DFT results

[HSE06 on r2SCAN geometries] amorphous Ga-Zn mixed oxide with a molar Ga-to-Zn ratio of 2:1, Zn atom (neighbours O at 1.92, 1.97, 2.01 and 2.45 Å; nearest metal Zn at 2.93 Å; 3.8 Å from the defect) at an O vacancy holding one H (charge 0; as H on metal; the missing O was bonded to 2 Ga and 1 Zn; nearest metals Zn at 1.8 Å, Ga at 1.8 Å, Ga at 2.4 Å, Ga at 3.0 Å and Ga at 3.3 Å) (remark: a learned potential made the glass; this form is never the stable one in HSE06): net s spin on the atom (in its PAW sphere) = -0.003 electrons, net p spin on the atom (in its PAW sphere) = -0.002 electrons, net d spin on the atom (in its PAW sphere) = 0.001 electrons
[ωB97X-D3(BJ)] gaseous Zr(N(CH3)2)Cl3: dipole moment = 3.83 D
[scalar-relativistic PBE0] an isolated pair of neutral Sc and Cu atoms, lowest electronic state found, head-on collision, by centre-of-mass energy (remark: not checked against measurements): distance of closest approach (at 1 eV) = 1.812 Å, distance of closest approach (at 3 eV) = 1.661 Å, distance of closest approach (at 10 eV) = 1.418 Å, distance of closest approach (at 30 eV) = 1.186 Å, distance of closest approach (at 100 eV) = 0.930 Å, distance of closest approach (at 300 eV) = 0.708 Å
[r2SCAN] carbon (space group Fd-3m), uniaxial tension along [100] superimposed on a constant hydrostatic pressure of 8 GPa, other stress components relaxed, stress and strain relative to the hydrostatic state: strain enthalpy (at 1% tensile strain) = 1.9 meV/atom, strain enthalpy (at 2.5% tensile strain) = 11.9 meV/atom, strain enthalpy (at 5% tensile strain) = 46.9 meV/atom, strain enthalpy (at 7.5% tensile strain) = 103.8 meV/atom, strain enthalpy (at 10% tensile strain) = 181.2 meV/atom, strain enthalpy (at 12.5% tensile strain) = 277.7 meV/atom
[PBE0-D3(BJ)] gaseous SiMe(OH)3: dipole moment = 1.40 D, HOMO energy = -8.76 eV, calculated HOMO-LUMO gap = 8.32 eV, zero-point energy = 210.2 kJ/mol, standard entropy at 298 K = 358 J/(mol K), harmonic wavenumber of the strongest infrared band = 976 cm-1
[r2SCAN+rVV10] a free-standing (-111) film of 5 cation layers cut from monoclinic (P21/c) ZrO2, with 1 HF taken up on each face per 44 Å² cell (remark: not checked against measurements): spacing between cation layers 1 and 2 (counted from the surface, mean of both faces) = 3.135 Å, spacing between cation layers 2 and 3 (counted from the surface, mean of both faces) = 3.156 Å
[HSE06 on r2SCAN geometries] In-Ga-Zn oxide (amorphous, 3:1:2 metal atomic ratio), O atom (bonded to 1 In, 1 Ga and 1 Zn at 1.81 to 2.09 Å), no defects, quench #6 (remark: such values missed their lab check; a learned potential made the glass): quadrupole coupling C_Q of ¹⁷O = 5.06 MHz
[ωB97X-D3(BJ)] gaseous Co2(CO)8⁻, doublet, rearranged, anion of: dicobalt octacarbonyl: zero-point energy = 1.766 eV
[r2SCAN] bixbyite In2O3 (space group Ia-3), Mo on In's site, in its lowest form at each charge (remark: not checked against measurements): relaxation volume (charge +3, Fermi level at the valence band top) = 1.4 Å³, relaxation volume (charge +3, Fermi level at the conduction band bottom) = 17.6 Å³, slope of the formation energy with tensile biaxial strain in the (001) plane (charge +3, Fermi level at the valence band top, minimum over orientations) = -28 meV/%, slope of the formation energy with tensile biaxial strain in the (001) plane (charge +3, Fermi level at the valence band top, maximum over orientations) = -5 meV/%, slope of the formation energy with tensile strain under uniaxial stress along [110] (charge +3, Fermi level at the valence band top, minimum over orientations) = -22 meV/%, slope of the formation energy with tensile strain under uniaxial stress along [110] (charge +3, Fermi level at the valence band top, maximum over orientations) = 2 meV/%
[ωB97X-D3(BJ)] transition state for the gas-phase ligand-exchange reaction RhF6 + Al(CH3)3 → Rh(CH3)F5 + Al(CH3)2F, quartet path, step 2 of 2: Rh-F distance (bond that the reaction breaks) = 2.28 Å, Rh-F Mayer bond order (bond that the reaction breaks) = 0.28, Al-C distance (bond that the reaction breaks) = 4.23 Å, Al-C Mayer bond order (bond that the reaction breaks) = 0.00, Rh-C distance (bond that the reaction forms) = 2.94 Å, Rh-C Mayer bond order (bond that the reaction forms) = 0.36
[binary-encounter-Bethe (BEB) theory on Hartree-Fock orbitals with an ωB97M-V threshold] gaseous SeH(SiH3), name: hydrido(silyl)selenium (remark: not checked against measurements): electron-impact ionization rate coefficient (Maxwellian electrons, kT = 2 eV) = 3.5e-16 m³/s, electron-impact ionization rate coefficient (Maxwellian electrons, kT = 3 eV) = 2.6e-15 m³/s, electron-impact ionization rate coefficient (Maxwellian electrons, kT = 5 eV) = 1.6e-14 m³/s, electron-impact ionization rate coefficient (Maxwellian electrons, kT = 10 eV) = 7.4e-14 m³/s
[HSE06 (partly with r2SCAN force constants) + T-matrix and Boltzmann transport] BN (space group F-43m), P on B's site, charge +2, no free-carrier scattering, 1e20 defects/cm³ (remark: the same calculation in r2SCAN missed its lab check on dopants that give free carriers): lattice thermal conductivity at 300 K (with only the defect's mass change) = 539 W/(m K)
[r2SCAN+rVV10//rev-vdW-DF2] adsorbed CH2CNC on Ru(0001) with preadsorbed O at 9.8 atoms/nm², lateral cell area: 1.02 nm² (remark: the same calculation in rev-vdW-DF2 missed its lab check on clean surfaces): formation energy (against CH4(g), NH3(g) and H2(g)) = 5.60 eV, change in adsorption energy from the clean surface (positive if weaker) = 1.46 eV
[PBEsol ΔSCF on r2SCAN+rVV10 geometries] pristine β-Si3N4(0001), Cl atom (bonded to Si of the surface; Cl-surface Si 2.05 Å) of the adsorbed product of the step HfCl3* → HfCl2* + Cl* (earlier: HfCl4 dissociates at its bond to Cl), coverage = 0.67/nm2 (remark: not checked against measurements; the surface is metastable, as it has a lower form; the product may have lower forms): core-level Cl 2p3/2 binding-energy shift (relative to Cl bonded to Hf in gaseous HfCl4) = -2.14 eV
[rev-vdW-DF2] c-C(CH)CCHCHCH on Al3Sc(111) with mixed Al/Sc termination: net Bader charge on the adsorbate = -2.71 e, work function change on adsorption (one adsorbate per 1.16 nm²) = -0.18 eV, highest harmonic wavenumber of the adsorbate = 3126 cm-1
[HSE06] O on C's site in a stack of amorphous HfO2 between Ti3AlC(001) electrodes, at a depth of 2.0 Å into the electrode from interface 1, bonded to 6 Ti, 7.2×10¹³ cm⁻² (remark: one site in one model; run without spin; not checked against measurements): formation energy at the electrode's Fermi level (against O2 molecules and graphite) = -2.86 eV
[r2SCAN] tungsten carbide (space group P-6m2), WC-type crystal, [2-1-10] tensile test, cell otherwise free to relax: transverse strain (along [0001], at 30% tensile strain) = -3.0 %
[rev-vdW-DF2//r2SCAN+rVV10] Si0.5Ge0.5(100)(2×1) with one H per dimer atom, etch step (*Ge)(*GeH)(*Si)SiF + HF(g) → (*Ge)(*Si)SiF2 + *GeH2 (HF breaking the Si-Ge dimer bond), initial bond lengths at one Si site: Si–F 1.61 Å, Si–Si 2.36 Å, Si–Ge 2.39 and 2.45 Å, cell area 1.22 nm² (remark: not checked against measurements; one random arrangement of the alloy): adsorption energy before reaction (negative if bound) = -0.33 eV, reaction energy (from the separated reactants to the product) = -1.35 eV
[rev-vdW-DF2//r2SCAN+rVV10] initially bare W(110), after adsorbing 7.1 Cl per nm², reaction Cl(g) → Cl(surface), 0.85 nm² cell (remark: r2SCAN+rVV10 missed its lab check): mean reaction energy (from zero up to this coverage) = -4.10 eV
[ωB97M-V/SMD//B3LYP-D4] H3PO4-induced Si–O scission of Si(NH2)2(OH)-OSiH3 (SiON cluster model) in water, plus 3 explicit H2O, etchant conc. 1 M, proceeding associatively on a path other than the lowest found (remark: this method missed its lab check): Gibbs energy barrier at 25 °C (largest rise from the reactants or any minimum reached first) = 77.8 kJ/mol
[r2SCAN] wurtzite-phase Zn0.67Mg0.33O with an uncompensated oxygen vacancy concentration of 6.25% of O sites, stress-free, Zn32Mg16O45 SQS supercell, one configuration, monodomain (remark: not checked against measurements): elastic constant C11 = 194 GPa, elastic constant C12 = 104 GPa, elastic constant C13 = 91 GPa, elastic constant C33 = 177 GPa, elastic constant C44 = 46 GPa
[r2SCAN] Ir(111) under a methylated silica monolayer that faces it with 2 metal-bound oxygens and 2 hydroxyl groups per Si8O12 cell, a model of a low-k dielectric (remark: not checked against measurements; an idealized interface): energy gained as the hydroxylated monolayer bonds to the metal and releases H2 (positive if favorable) = -0.038 J/m²
[ωB97X-D3(BJ)] complex of Al(C2H5)(CH3)Cl with Al(C2H5)2(CH3) formed when Al(CH3)2Cl and Al(C2H5)3 exchange ligands in the gas phase, 2S+1 = 1: Al-C distance (longer bond that the reaction forms) = 2.12 Å, Al-C Mayer bond order (longer bond that the reaction forms) = 0.62
[ωB97M-V//ωB97X-D3(BJ)] reaction of SiHCl3 with (CH3)2NNH2 to form SiHCl2NHN(CH3)2 and HCl in the gas phase (remark: this method missed its lab check on activation energies): activation enthalpy at 298 K (from separated reactants, singlet path) = 45.1 kJ/mol
[ωB97M-V//ωB97X-D3(BJ)] gas-phase bond fission of CuCl(C2H4) yielding Cu(C2H4) + Cl (remark: not checked against measurements): bond dissociation energy at 0 K = 5.14 eV
[r2SCAN+rVV10] hydroxylated rutile SnO2(110), with 4.7 terminal OH and 4.7 bridging OH per nm², band of the Sn-O stretch of OH bonded to Sn (mixed with the torsion of OH bonded to Sn; 6 modes per cell), A_cell = 1.3 nm²: mean length of the stretching bonds = 2.032 Å, Cartesian force constant between the bond's two atoms (along the bond) = 12.3 eV/Å², share of the named motion in the band = 75 %
[LAK] C_O substitution in the TiN(001)/amorphous HfO2/TiN(001) sandwich containing 5.2 extra O per nm², interface 1, a-HfO2 side, 8.1 Å from the electrode's surface plane, site bonded to 4 Hf, 8.6×10¹³ /cm² (remark: one site in one model; the defect moves or rebonds away from this site; includes another atom's leaving its site): number of Bader electrons that the electrode gains from the defect = 1.51, Bader charge of the C atom = 1.24 e
[r2SCAN+rVV10] free-standing (11-20) film of 3 cation layers cut from hexagonal (P-3m1) La2O3, bare slab, Miller indices for a 3.9 × 3.9 × 6.1 Å cell (remark: not checked against measurements): effective coordination number in cation layer 1 (counted from the surface, mean of both faces) = 4.1, effective coordination number in cation layer 2 (counted from the surface, mean of both faces) = 6.5
[PBEsol on r2SCAN+rVV10 geometries] slab model of the monoclinic Hf0.5Zr0.5O2 (-101) surface (P21/c, free-standing, 8 cation layers), alternating Hf and Zr planes, 1 O adsorbed as peroxide on each surface per 35 Å² cell (remark: not checked against measurements): surface energy (mean of both faces, relative to the crystal and free O2 at 0 K) = 1.43 J/m², energy relative to the bulk monoclinic (P21/c) phase and free O2 at 0 K = 390.0 meV per cation, energy change from the bare film (per O added as a peroxide, taking up O2, negative if favorable) = 0.052 eV, magnitude of the difference between its faces' vacuum levels = 1.09 eV
[HSE06 ΔSCF on r2SCAN geometries] wurtzite GaN (space group P63mc), As on N's site next to F on N's site, charge 0, atom: F with 3 Ga at 1.92 to 2.46 Å, part of the defect (remark: such values missed their lab check, which had only other elements): core-level F 1s binding-energy shift (relative to F on N's site at charge +2) = -1.86 eV
[ωB97M-V//ωB97X-D3(BJ)] gaseous Ti(NMe2)2(OH), name: bis(dimethylamido)(hydroxo)titanium (remark: not checked against measurements): vertical ionization energy = 6.36 eV, adiabatic ionization energy = 6.16 eV
[r2SCAN+rVV10] bare TiN(100), 3-hexyne adsorbed, 1.16 nm² cell: shortest distance from the molecule's C to the surface's Ti = 2.04 Å, elongation of the molecule's most stretched C-C bond on adsorption = 9 %, net Bader charge of the adsorbed molecule = -0.81 e